First-principles data

When the (11-20) surface of Co3Ni (space group R-3m) (6.1 Å film) is calculated with DFT-PBEsol, the work function Φ is 4.60 eV.